DFT results

AlCo3O6 in R3
functional: r2SCAN+U
density: 5.85 g/cm³
energy above competing phases: 43 meV/atom

Mg2MnPd6 in P42/mnm
functional: DFT-r2SCAN
density: 9.04 g/cm³
energy above competing phases: 20 meV/atom
cohesive energy: 3.99 eV/atom
states at Fermi level: 0.34 per eV per atom